{"compound": "TiPbSe2Te2", "system": "sheet, on the lattice of TiSnSe2Te2", "method": "r2SCAN", "mean distance to the nearest neighbour [Å]": 2.673, "height between the outermost atoms [Å]": 3.478, "mean distance from the Pb site to its 6 nearest neighbours [Å]": 2.980}
{"compound": "BiOI", "system": "sheet, +3% uniaxial strain along a shortest lattice vector, other dimensions held", "method": "LDA", "mean distance to the nearest neighbour [Å]": 2.658, "height between the outermost atoms [Å]": 5.946, "shortest distance from I to its first shell of neighbours [Å]": 3.339, "longest distance from I to its first shell of neighbours [Å]": 4.173}
{"compound": "YSc2In2N5", "space_group": "R3m", "system": "+1.5% uniaxial strain along [1-100], other dimensions held", "method": "PBE", "mean distance to the nearest neighbour [Å]": 2.326, "shortest distance from Y to its first shell of neighbours [Å]": 2.380, "longest distance from Y to its first shell of neighbours [Å]": 2.405}
{"compound": "BaPb₃", "space_group": "No. 166", "system": "+2.25% [0001]/[11-20] shear strain", "method": "r2SCAN", "mean distance to the nearest neighbour [Å]": 3.370, "shortest distance from Ba to its first shell of neighbours [Å]": 3.682, "longest distance from Ba to its first shell of neighbours [Å]": 3.801}
{"compound": "TaReSe4", "system": "sheet", "method": "PBEsol", "mean distance to the nearest neighbour [Å]": 2.517, "height between the outermost atoms [Å]": 3.405, "lattice constant a [Å]": 3.299, "lattice constant b [Å]": 5.704, "mean distance from the Re site to its 6 nearest neighbours [Å]": 2.513}
{"compound": "SnSiSSe₃", "system": "nanosheet, in the SnGeSSe₃ lattice", "method": "PBEsol", "mean distance to the nearest neighbour [Å]": 2.459, "height between the outermost atoms [Å]": 2.983, "mean distance from the Si site to its 6 nearest neighbours [Å]": 2.482}
{"compound": "BaCaTi₂O₆", "space_group": "No. 123", "system": "+1% uniaxial deformation along [110], cell otherwise fixed", "method": "r2SCAN", "mean distance to the nearest neighbour [Å]": 2.111, "shortest distance from Ba to its first shell of neighbours [Å]": 2.779, "longest distance from Ba to its first shell of neighbours [Å]": 2.861}
{"compound": "Sr2HfSnO6", "space_group": "Fm-3m", "system": "on the lattice of Sr2HfGeO6", "method": "r2SCAN", "mean distance to the nearest neighbour [Å]": 2.132, "mean distance from the Sn site to its 6 nearest neighbours [Å]": 1.964}